crystal, space group, case, theory, CBM depth below vacuum [eV], expt.
AgLaO2(11-20) surface, P6_3/mmc, d_slab = 9.6 Å, DFT (PBE), 1.77, -
zinc blende AlN(110) surface, -, d_slab = 18.6 Å, DFT (PBE), 2.90, "AlN (phase not stated): electron affinity 1.9 eV (clean surface, approximate)"
zinc blende AlP(110) surface, -, d_slab = 7.8 Å, r²SCAN+rVV10, 4.26, -
Si3C(100) surface, Pmn2_1, d_slab = 10.0 Å, r2SCAN meta-GGA, 4.42, -